ZnMoN2 (P63/mmc)
functional: r2SCAN
enthalpy of formation: -0.42 eV/atom